formula; symmetry; system; method; remark; formation energy with the Fermi level at midgap [eV]
YAg2GaS4; No. 1; Mg_Ga, Wyckoff site 1a, (x, y, z) = (0.43, 0.55, 0.52), atomic chemical potentials minimizing the defect formation energy; r2SCAN with HSE06 band edges; further charges may be stable; -0.66
InAsS4; No. 82; Si_As, growth conditions giving the lowest defect formation energy; r2SCAN+rVV10 with HSE06 band edges; -; 0.05
wolframite InTaO4; P2/c; In on Ta's site, in the growth that favours it most; r2SCAN with HSE06 band edges; further charges may be stable; 1.52
monoclinic As2Se3; P21/c; Br on Se's site, site 4e at 0.13 0.62 0.6, in the growth that favours it most; r2SCAN+rVV10 with HSE06 band edges; -; 1.37
RbC4N5; No. 14; O_N, Wyckoff position 4e at (0.43, 0.22, 0.77), chemical potentials fixed by the host's decomposition products; r2SCAN with HSE06 band edges; -; 2.51
dolomite (calcium magnesium dicarbonate); -; Mg_i, growth conditions giving the lowest defect formation energy; r2SCAN with HSE06 band edges; further charges may be stable; 4.77
cubic perovskite caesium calcium fluoride; No. 221; Na_Ca, growth conditions giving the lowest defect formation energy; r2SCAN with HSE06 band edges; further charges may be stable; -1.70
BiO(IO3); Pca21; interstitial Li, in equilibrium with the phases into which the crystal would decompose; r2SCAN+rVV10 with HSE06 band edges; further charges may be stable; 1.45